IGZO (R3m), vacancy on O's site, 1×10^20 uncharged defects per cm³ at O positions with 1 Ga and 3 Zn in the first shell, ordered lattice, mean over all directions / PBEsol (partly with r2SCAN force constants) + T-matrix and Boltzmann transport (remark: the same calculation in r2SCAN missed its lab check; the real, disordered material conducts heat much less well; a lower structure may have been missed; this charge state may not be the stable one) / phonon thermal conductivity at 300 K with mean free paths limited to 20 nm by boundary scattering 4.51 W/m-K / phonon thermal conductivity at 300 K with mean free paths limited to 100 nm by boundary scattering 7.13 W/m-K / phonon thermal conductivity at 300 K with mean free paths limited to 1000 nm by boundary scattering 11.5 W/m-K
(0001)-oriented wurtzite-type AlN between Re(0001) electrodes at zero bias, 8 cation planes thick, hcp Re strained to fit the film, abrupt single-domain model / RPBE on r2SCAN+rVV10 geometries (remark: not checked against measurements) / out-of-plane electric field E_z inside the film (negative if antiparallel to P) 1.6 MV/cm
Ir(C2H4)2(acac)/N2H4 thermal ALD process for Ir on Ir(111), doses: 10 Pa for 2 s then 100 Pa for 10 s, with 5 s purges, acac: acetylacetonate / a mean-field microkinetic model on r2SCAN+rVV10//rev-vdW-DF2 (worse than guessing on published processes) (remark: this model missed its lab check; the model has no sink for the precursor's carbon, so any that stays limits growth; self-limited growth, with solid C favoured) / net Ir deposition per ALD cycle at 200 °C 0.50 atoms/nm²
AgCl(100), reaction Ag* + Cl* → Ag vacancy + AgCl(g) at a top Ag atom (originally bonded to 4 Cl), 1.81 nm^2 surface supercell / r2SCAN+rVV10 (remark: not checked against measurements; the whole slab distorted, so it may not be the real surface) / energy change on desorption of the etch product 3.09 eV
the gas-phase ligand exchange GeCl4 + AlI3 → GeCl3I + AlClI2 / r2SCAN-D4//ωB97X-D3(BJ) (remark: not checked against measurements) / enthalpy barrier at 298 K with respect to the free reactants on the singlet potential energy surface 33.0 kJ/mol
LaRh (Cmcm), DFT-r2SCAN optimised structure, a_0 < c_0 < b_0 / DFT (PBEsol) / resistivity–mean free path product for transport along a, constant-λ approximation 26.3 ×10⁻¹⁶ Ω m² / resistivity–mean free path product for transport along b, constant-λ approximation 37.0 ×10⁻¹⁶ Ω m² / ρ₀λ product along c (constant mean free path approximation) 20.4 ×10⁻¹⁶ Ω m² / constant-mean-free-path ρλ (harmonic mean over the three principal axes) 26.3 ×10⁻¹⁶ Ω m²
dried amorphous SiO2 surface with strained, exposed Si and a free OH density of 1.4 nm⁻², C atom (in C9H24N3Zr; bonded to 3 H and N; C-N 1.44 Å; one of 2 alike) of reacted Zr(NEtMe)4 (split into C9H24N3Zr (on O and Si) and C3H8N (on Si)), adsorption density 0.69 nm⁻² / r2SCAN+rVV10 (remark: one small patch, and a learned potential made the glass; the surface is metastable, as it has a lower form; other products may be lower) / distance from C to its nearest bonded H neighbour 1.09 Å / maximum bond distance r_max(C–H) 1.10 Å / z coordinate relative to the highest non-hydrogen atom of the slab without adsorbate 3.1 Å
monoclinic HfO2 (P21/c), Cr on Hf's site, charge 0, spin 1, about C1 symmetry, nucleus: Hf with 7 O at 2.05 to 2.26 Å, 3.28 Å from the atom with the most spin / PBEsol on HSE06 geometries / N↑ − N↓ in the atom's Voronoi cell 0.007 electrons
single Al atom on suspended single-layer InSe with one V_Se in the top face / rev-vdW-DF2 on r2SCAN+rVV10 geometries (remark: not checked against measurements; a trap on the path costs more to leave; from below, a trap on the path costs more to leave) / through-sheet diffusion barrier from above, starting at the landing site 0.88 eV / ΔE‡ for upward passage through the sheet, relative to the landing site on the lower face 0.92 eV
P42/nmc tetragonal HfO2:(Gd,F), Gd on 6.25% of cation sites, F on 3.12% of anion sites, unstressed, disorder represented by a single Hf30Gd2O62F2 quasirandom cell / r2SCAN+rVV10 (remark: the tetragonal cell is distorted, and is tetragonal only on average) / average QTAIM atomic charge of Gd 2.22 e / average QTAIM atomic charge of Hf 2.74 e / average QTAIM atomic charge of O -1.37 e / average QTAIM atomic charge of F -0.81 e
RhCl(ads) on RhAl(110) with Al/Rh termination / r2SCAN+rVV10//rev-vdW-DF2 (remark: the same calculation in rev-vdW-DF2 missed its lab check) / formation energy relative to Rh(s), HCl(g) and H2(g) -0.25 eV
bare monoclinic WO3(001), surface W atom (bonded to 6 O; 1.7 Å below the surface's top heavy atom; one of 4 alike) / PBEsol ΔSCF on r2SCAN+rVV10 geometries (remark: its lab check passed, but had no case like this; its calibration, in a metal, may not carry over; less sure, as electrons probably drifted into a level that the hole pulls down; functionals disagree widely; less sure for a transition metal in a compound) / vacuum-referenced W 4f7/2 core-level binding energy calibrated against one experimental peak 41.20 eV
reaction C2* → 2 C* on Ni/Si-terminated NiSi(010) (axes b < a < c) / rev-vdW-DF2 (remark: not checked against measurements; the surface itself rearranges) / energy of reaction with all species adsorbed separately -0.07 eV
amorphous ternary oxide containing indium and gallium in a mole ratio of 2 to 1, O atom (bonded to 3 In and 1 Ga at 1.93 to 2.29 Å) (the lower in coupling of 2 such), pristine, quenched model 2 / r2SCAN with semicore states (remark: such values missed their lab check; a learned potential made the glass) / ¹⁷O C_Q 1.35 MHz
pristine TiN(100), reaction [C5H7O2]* + MoCl5 → Cl* + [C5H7O2]MoCl4* at a full inhibitor layer of acetylacetone (enol) (bound by Hacac → C5H7O2* + ½ H2; 3.4 per nm²), simulation cell cross-section 1.78 nm² / r2SCAN+rVV10 (remark: not checked against measurements; from a constrained structure, not a true saddle; the adsorbed precursor is ionized, so this holds only at about one per cell) / transition-state energy relative to the adsorbed state 2.26 eV
the gas-phase reaction Pd(guan)2 → Pd(guan) + guan, guan: N,N'-diisopropyl-2-dimethylamidoguanidinato / PBE0-D3(BJ) (remark: not checked against measurements) / bond strength as the dissociation enthalpy at T = 298 K 330.5 kJ/mol / ΔrS(298 K, 1 bar) 251 J/(mol K)
Al0.67Sc0.33N, layered hexagonal, buckling suppressed by constraint, cation-site dopants Mg (2.08%) and Hf (2.08%), unstressed, disorder represented by a single Al30Sc16HfMgN48 quasirandom cell / DFT-LDA (remark: not checked against measurements) / energy relative to the wurtzite phase 19.7 meV per formula unit
Zn in place of one Co atom 2.1 Å below the Al/Co-terminated CoAl(110) surface / BEEF-vdW on rescaled rev-vdW-DF2 geometries (remark: the same calculation in rev-vdW-DF2 missed its lab check on pure metals) / Zn-for-Co substitutional energy E_subst (reference states: pure solid Zn, pure ferromagnetic solid Co) 1.13 eV / E_segr from a like site at 4.1 Å depth to this site (negative if exothermic) -0.61 eV
free-standing pristine monolayer 1H-WSe2 / r2SCAN+rVV10 / E_HOMO vs. vacuum -5.34 eV / LUMO energy relative to the vacuum level -3.64 eV
the N-terminated rock-salt TaN(111) / bcc Mo(110) junction, listed from the bottom up, matched at 5:6 surface cells, strained by up to 0.7%, each crystal's close-packed rows turned from the last one's by 19° / RPBE (remark: the same calculation in r2SCAN missed its lab check; an idealized interface) / work of adhesion between TaN (bottom) and Mo (top) 1.86 J/m^2
α-gallium mononitride, V_Ga–F_N complex, charge +1, spin 1, about Cs symmetry, nucleus: Ga with 4 N at 1.87 to 1.98 Å, 4.68 Å from the atom with the most spin / DD-PBE0 on HSE06 geometries (remark: the ground state is unsure; the isotropic part lacks core polarization) / A_iso(⁶⁹Ga) -12.6 MHz / axial hyperfine coupling constant b of ⁶⁹Ga (with A∥ = a + 2b) 0.96 MHz
Ta-doped t-ZrO2 (P42/nmc) with 12.5% of cation sites substituted and 3.12% of cation sites vacant for charge compensation, unstressed, disorder represented by a single Zr27Ta4O64 quasirandom cell / r2SCAN meta-GGA (remark: not checked against measurements; the tetragonal cell is distorted, and is tetragonal only on average) / minimum pseudocubic lattice parameter 5.083 Å / intermediate pseudocubic lattice parameter 5.091 Å / length of the longest pseudocubic cell edge 5.230 Å
reaction Ru(cod)(CO)3* → Ru(cyclo[CCH2CH2CHCHCH2CH2CH])(CO)3* + H* on Ru(0001), cod: 1,5-cyclooctadiene / harmonic transition-state theory on optB88-vdW//rev-vdW-DF2 (remark: the same calculation in rev-vdW-DF2 missed its lab check on barriers) / reactive sticking coefficient at 300 °C (log10) 0.0
aqueous cleavage of the Al-O bond of Al(OH)2(H2O)-OSi(OH)3 (a cluster model of a silicate of Al) by water, hydrolytic cleavage in neat water with 3 additional explicit waters / ωB97M-V/SMD//B3LYP-D4 (remark: this method missed its lab check; the change with temperature is unreliable; the metal has fewer neighbors than in many solids, so may react far more easily than its film; the metal may hold too few waters; ωB97M-V's barriers on metals are below measured ones; forms with a further bridge, which can be much lower, were left out) / Gibbs free energy barrier at 80 °C (largest rise from the reactants or any preceding minimum) 41.0 kJ/mol / per-bond log10 TST rate (rate in s⁻¹) in water alone at T = 80 °C 6.8 / Gibbs free energy barrier at 160 °C (largest rise from the reactants or any preceding minimum) 53.9 kJ/mol / per-bond log10 TST rate (rate in s⁻¹) in water alone at T = 160 °C 6.5